Within r²SCAN+rVV10, C8H8N4O2S in Cc is found to have a B0 of 11 GPa.